Computed values

ordered Hg0.8Zn0.2Se0.2Te0.8 (R3m, #160) by Stillinger-Weber (force field) => K0 46 GPa
Ga5AlP2As4 (P1, #1) by GFN1-xTB (tight binding) => K0 56 GPa
PdPtSi2 (P2_1/m, #11) by MACE-MPA-0 (machine-learned potential) => K0 164 GPa
PbBaS2O6 (P2_1/m, #11) by SevenNet-l3i5 (machine-learned potential) => K0 34 GPa
CoFe2Mn2 (Cm, #8) by MEAM (force field) => K0 167 GPa
HgCd5S5Se (P31m, #157) by PBEsol => K0 59 GPa
Ca3Ag3AsP2 (P-6) by SevenNet-0 (machine-learned potential) => K0 64 GPa
Al2AgTi (P4/mmm, #123) by PBEsol => K0 118 GPa
ordered CdGe0.5Si0.5O3 (P2_1/c, #14) by MACE-MPA-0 (machine-learned potential) => K0 199 GPa
GaScCu2O4 (P-3m1, #164) by PBEsol => K0 154 GPa
ZnThLa (Ima2, #46) by PET-MAD-S 1.6 (machine-learned potential) (remark: doubtful: it relaxed to a cell whose proportions differ from the given one's by over 8%) => K0 47 GPa
ordered Si0.125Ge0.875 (P-43m, #215) by Tersoff (force field) => K0 78 GPa
CdTe by PET-MAD-S 1.6 (machine-learned potential) => K0 37 GPa [experimental value: bulk modulus = 42.1 GPa]
HgTe (F-43m) by PBEsol => K0 43 GPa [experimental value: bulk modulus = 47.59 GPa]
Bi3SbS3Te3 (Cm, #8) by PET-OMat-S (machine-learned potential) => K0 13 GPa
Sc4SbAs3Se8Te4 (R3m) by PET-OMAD-S+D3(BJ) (machine-learned potential) => K0 56 GPa
AlGa3In2Sb4As2 (Cm, #8) by PET-OMat-S (machine-learned potential) => K0 44 GPa
HfZrGe2O8 (Pm) by MACE-MPA-0 (machine-learned potential) => K0 92 GPa
BaCs3 (Fm-3m, #225) by PBE => K0 9 GPa
Hg3Sb2S2Cl8 (C2/m) by r2SCAN+D3(BJ) => K0 25 GPa
HfZr3O8 (P1) by SevenNet-0 (machine-learned potential) => K0 163 GPa
Si2GeS6 (C2, #5) by PET-OMAD-S+D3(BJ) (machine-learned potential) => K0 37 GPa
ordered Al0.5In0.5Sb0.75As0.25 (Cmm2, #35) by PBE => K0 44 GPa
ordered Ba0.5Sr0.5Hf3O6 (R3m, #160) by MACE-MPA-0 (machine-learned potential) => K0 121 GPa
AgAlCl4 (C2/m) by PBE+D3(BJ) => K0 21 GPa
ordered CuSe0.5S1.5 (Pm, #6) by PET-OMAD-S (machine-learned potential) => K0 87 GPa
ordered Si0.25Ge0.75C (P-43m, #215) by CHGNet 0.3.0 (machine-learned potential) => K0 297 GPa
GeBiSbSe4 (R3m, #160) by LDA => K0 49 GPa
ZnLa2 (I4/mcm, #140) by PBEsol => K0 43 GPa
ordered Al0.5Ga0.5As (Cm, #8) by PBEsol => K0 72 GPa
WMoO4 (Cm) by PBE+D3(BJ) => K0 105 GPa
ordered Hf0.25Zr0.5Ti0.25N (R3m, #160) by MACE-MPA-0 (machine-learned potential) => K0 259 GPa